vacuum-separated Hf₀.₅Zr₀.₅O₂ (100) slab containing 6 cation planes and constructed from the antipolar orthorhombic structure (space group Pbca), indexing cell 10.0 × 5.2 × 5.1 Å, alternate-plane Hf/Zr order, substitution per face: 2 NH for O per 27 Å² by one-shot HSE06 on r2SCAN+rVV10 orbitals and geometries (remark: not checked against measurements; sensitive to the arrangement of H) -> change in ionisation energy from the bare film (from the bulk band edge, mean of both faces) -1.54 eV